According to DFT (r2SCAN), LaSiP₃ [P2₁/c] (600 K) has a frequency at which the normalised accumulated lattice thermal conductivity reaches 50% of 46 cm⁻¹ and a frequency at which the normalised accumulated lattice thermal conductivity reaches 90% of 134 cm⁻¹.
At the DFT (r2SCAN) level, Sr3CaCu2O6 [Cm] (at 600 K) shows a frequency at which the normalised accumulated lattice thermal conductivity reaches 50% of 72 cm⁻¹ and a frequency at which the normalised accumulated lattice thermal conductivity reaches 90% of 203 cm⁻¹.
According to r²SCAN+rVV10, KAgTe [P63/mmc] (at 300 K) has a frequency at which the normalised accumulated lattice thermal conductivity reaches 50% of 33 cm⁻¹ and a frequency at which the normalised accumulated lattice thermal conductivity reaches 90% of 76 cm⁻¹.
At the DFT (r2SCAN) level, MgTaNbO₆ [P2₁2₁2] (300 K) shows a frequency at which the normalised accumulated lattice thermal conductivity reaches 50% of 59 cm⁻¹ and a frequency at which the normalised accumulated lattice thermal conductivity reaches 90% of 168 cm⁻¹.
According to r²SCAN+rVV10, Cs₂Ba₂US₆ [C2/m] (300 K) has a frequency at which the normalised accumulated lattice thermal conductivity reaches 50% of 33 cm⁻¹ and a frequency at which the normalised accumulated lattice thermal conductivity reaches 90% of 105 cm⁻¹.
At the DFT (r2SCAN) level, SrGa₂P₂ [R3̄m] (600 K) shows a frequency at which the normalised accumulated lattice thermal conductivity reaches 50% of 75 cm⁻¹ and a frequency at which the normalised accumulated lattice thermal conductivity reaches 90% of 135 cm⁻¹.
At the r²SCAN+rVV10 level, MgHgSe2 [Cm] (at 300 K) shows a frequency at which the normalised accumulated lattice thermal conductivity reaches 50% of 39 cm⁻¹ and a frequency at which the normalised accumulated lattice thermal conductivity reaches 90% of 178 cm⁻¹.
According to r²SCAN+U, Ba3Fe2PtO9 [P63mc] (at 300 K) has a frequency at which the normalised accumulated lattice thermal conductivity reaches 50% of 56 cm⁻¹ and a frequency at which the normalised accumulated lattice thermal conductivity reaches 90% of 180 cm⁻¹.
According to r²SCAN+rVV10, GeAsP [P2₁] (300 K) has a frequency at which the normalised accumulated lattice thermal conductivity reaches 50% of 41 cm⁻¹ and a frequency at which the normalised accumulated lattice thermal conductivity reaches 90% of 93 cm⁻¹.
According to DFT (r2SCAN), HoPS₄ [I4₁/acd] (600 K) has a frequency at which the normalised accumulated lattice thermal conductivity reaches 50% of 29 cm⁻¹ and a frequency at which the normalised accumulated lattice thermal conductivity reaches 90% of 64 cm⁻¹.
At the DFT (r2SCAN) level, Sr2ZnCoO2Se2 [P3m1] (at 300 K) shows a frequency at which the normalised accumulated lattice thermal conductivity reaches 50% of 65 cm⁻¹ and a frequency at which the normalised accumulated lattice thermal conductivity reaches 90% of 136 cm⁻¹.
At the DFT (r2SCAN) level, Sr₃Lu₄O₉ [R3] (600 K) shows a frequency at which the normalised accumulated lattice thermal conductivity reaches 50% of 50 cm⁻¹ and a frequency at which the normalised accumulated lattice thermal conductivity reaches 90% of 123 cm⁻¹.
According to DFT (r2SCAN), Na₄ScSbO₆ [C2] (300 K) has a frequency at which the normalised accumulated lattice thermal conductivity reaches 50% of 71 cm⁻¹ and a frequency at which the normalised accumulated lattice thermal conductivity reaches 90% of 214 cm⁻¹.
According to DFT (r2SCAN), BaPdO₂ [Cmcm] (300 K) has a frequency at which the normalised accumulated lattice thermal conductivity reaches 50% of 60 cm⁻¹ and a frequency at which the normalised accumulated lattice thermal conductivity reaches 90% of 204 cm⁻¹.
At the r²SCAN+U level, ScMoO₄ [Pbcn] (300 K) shows a frequency at which the normalised accumulated lattice thermal conductivity reaches 50% of 78 cm⁻¹ and a frequency at which the normalised accumulated lattice thermal conductivity reaches 90% of 203 cm⁻¹.
At the DFT (r2SCAN) level, CdZn₄Se₄S [Imm2] (300 K) shows a frequency at which the normalised accumulated lattice thermal conductivity reaches 50% of 36 cm⁻¹ and a frequency at which the normalised accumulated lattice thermal conductivity reaches 90% of 89 cm⁻¹.